ωB97M-V/SMD//B3LYP-D4 with no outer waters gives the aqueous conversion of [TiO(C3H2O4)(H2O)3] (distorted octahedral, singlet, ligand bound by 2 carboxyl O) to [Ti(C3H3O4)(OH)3(H2O)] (octahedral, singlet, ligand bound by 2 carboxyl O, protonated at carboxyl O) (balanced by liquid water; ligand, in any protonation state: malonate) (remark: not checked against measurements) a ΔG°(25 °C) of 8.1 kJ mol⁻¹. PBE0-D3(BJ)/SMD//B3LYP-D4 with no outer waters predicts that the aqueous conversion of [B(C4H4O6)(OH)2]⁻ (tetrahedral, singlet, ligand bound by 1 alcohol O and 1 carboxyl O, protonated at alcohol O and carboxyl O) to [B(C4H3O6)(OH)(H2O)]⁻ (tetrahedral, singlet, ligand bound by 1 alcohol O and 1 carboxyl O, protonated at alcohol O) (balanced by liquid water; ligand, in any protonation state: L-tartrate) (remark: not checked against measurements) has a ΔG°(25 °C) of 5.8 kJ mol⁻¹.